First-principles data

RhCu₂Ga in P4/mmm, [110] axis strained uniaxially by +2% by GGA-PBEsol => mean atomic volume 12.6 A^3/atom